First-principles data

[LDA] Pb₂CGe [P3m1, No. 156]: volume = 22.8 Å³/atom